Calculations on Ca₄Cu (space group C2/m, monoclinic) with r²SCAN yield a r2SCAN electron-phonon resistivity at 300 K in the lowest-resistivity direction of 12.54 uOhm cm, a maximum-to-minimum directional resistivity ratio from the r²SCAN functional of 1.40, a Ziman resistivity ρ_e-ph at T = 77 K (r²SCAN) of 2.87 uOhm cm, a phonon-limited temperature coefficient of resistivity α (r2SCAN, 300 K) of 0.348 % per K, a Drude mean free time of electrons at 300 K from the r2SCAN functional of 28.0 fs and a plasma energy ħω_p (r2SCAN) of 3.43 eV.
Calculations on Nd2Er3Te6 (space group C2/m) with r²SCAN yield a r2SCAN electron-phonon resistivity at 300 K in the lowest-resistivity direction of 33.26 uOhm cm.
Calculations on Ti2GeN (space group P63/mmc) with r²SCAN yield a r2SCAN electron-phonon resistivity at 300 K in the lowest-resistivity direction of 15.28 uOhm cm, a maximum-to-minimum directional resistivity ratio from the r²SCAN functional of 2.73, a Ziman resistivity ρ_e-ph at T = 77 K (r²SCAN) of 2.03 uOhm cm, a phonon-limited temperature coefficient of resistivity α (r2SCAN, 300 K) of 0.416 % per K, a Drude mean free time of electrons at 300 K from the r2SCAN functional of 9.4 fs and a plasma energy ħω_p (r2SCAN) of 5.20 eV.
Calculations on ScTi2N2 (space group Immm) with r²SCAN yield a r2SCAN electron-phonon resistivity at 300 K in the lowest-resistivity direction of 23.22 uOhm cm.
With r²SCAN, we obtain for Pr₁₂Ni₆Ge (space group Im3̄, cubic) a r2SCAN electron-phonon resistivity at 300 K in the lowest-resistivity direction of 248.76 uOhm cm, a maximum-to-minimum directional resistivity ratio from the r²SCAN functional of 1.00, a Ziman resistivity ρ_e-ph at T = 77 K (r²SCAN) of 56.13 uOhm cm, a phonon-limited temperature coefficient of resistivity α (r2SCAN, 300 K) of 0.340 % per K, a Drude mean free time of electrons at 300 K from the r2SCAN functional of 4.2 fs and a plasma energy ħω_p (r2SCAN) of 2.17 eV.
Calculations on NiRhSn₄ (space group P4/mmm, tetragonal) with r²SCAN yield a r2SCAN electron-phonon resistivity at 300 K in the lowest-resistivity direction of 12.80 uOhm cm, a maximum-to-minimum directional resistivity ratio from the r²SCAN functional of 1.41, a Ziman resistivity ρ_e-ph at T = 77 K (r²SCAN) of 2.53 uOhm cm, a phonon-limited temperature coefficient of resistivity α (r2SCAN, 300 K) of 0.353 % per K, a Drude mean free time of electrons at 300 K from the r2SCAN functional of 12.3 fs and a plasma energy ħω_p (r2SCAN) of 5.30 eV.
With r²SCAN, we obtain for hexagonal NbSi₂ a r2SCAN electron-phonon resistivity at 300 K in the lowest-resistivity direction of 21.27 uOhm cm, a maximum-to-minimum directional resistivity ratio from the r²SCAN functional of 1.86, a Ziman resistivity ρ_e-ph at T = 77 K (r²SCAN) of 2.48 uOhm cm, a phonon-limited temperature coefficient of resistivity α (r2SCAN, 300 K) of 0.411 % per K, a Drude mean free time of electrons at 300 K from the r2SCAN functional of 13.2 fs and a plasma energy ħω_p (r2SCAN) of 3.47 eV. As measured, it has a plasma energy of 2.3 eV (optical).
Calculations on CaTaN₂ (space group R3̄m, rhombohedral) with r²SCAN yield a r2SCAN electron-phonon resistivity at 300 K in the lowest-resistivity direction of 53.63 uOhm cm, a maximum-to-minimum directional resistivity ratio from the r²SCAN functional of 1.84, a Ziman resistivity ρ_e-ph at T = 77 K (r²SCAN) of 10.62 uOhm cm, a phonon-limited temperature coefficient of resistivity α (r2SCAN, 300 K) of 0.388 % per K, a Drude mean free time of electrons at 300 K from the r2SCAN functional of 2.7 fs and a plasma energy ħω_p (r2SCAN) of 5.35 eV.
With r²SCAN, we obtain for Hf₄C₃N (space group R3̄m, rhombohedral) a r2SCAN electron-phonon resistivity at 300 K in the lowest-resistivity direction of 11.28 uOhm cm.
With r²SCAN, we obtain for Hf₂Pd₃Cu (space group P4mm, tetragonal) a r2SCAN electron-phonon resistivity at 300 K in the lowest-resistivity direction of 8.86 uOhm cm, a maximum-to-minimum directional resistivity ratio from the r²SCAN functional of 1.66, a Ziman resistivity ρ_e-ph at T = 77 K (r²SCAN) of 1.92 uOhm cm, a phonon-limited temperature coefficient of resistivity α (r2SCAN, 300 K) of 0.350 % per K, a Drude mean free time of electrons at 300 K from the r2SCAN functional of 27.6 fs and a plasma energy ħω_p (r2SCAN) of 4.16 eV.
Calculations on Nb₂RuAl₃ (space group P6₃/mmc, hexagonal) with r²SCAN yield a r2SCAN electron-phonon resistivity at 300 K in the lowest-resistivity direction of 37.52 uOhm cm, a maximum-to-minimum directional resistivity ratio from the r²SCAN functional of 1.43, a Ziman resistivity ρ_e-ph at T = 77 K of 6.81 uOhm cm, a phonon-limited temperature coefficient of resistivity α (r2SCAN, 300 K) of 0.371 % per K, a Drude mean free time of electrons at 300 K from the r2SCAN functional of 8.8 fs and a plasma energy ħω_p (r2SCAN) of 3.45 eV.
Calculations on Ho₃Cu₆Sn₅ (space group Immm, orthorhombic) with r²SCAN yield a r2SCAN electron-phonon resistivity at 300 K in the lowest-resistivity direction of 21.87 uOhm cm.